Calculated properties

At the r2SCAN level, MgW$_4$Ir$_5$ in P4/mmm shows a shear modulus of 169 GPa, a Young's modulus E of 423 GPa, a Poisson coefficient of 0.25, a ρ$_{calc}$ of 19.2 g/cc, an incompressibility K of 284 GPa and an elastic anisotropy (universal index) of 0.62.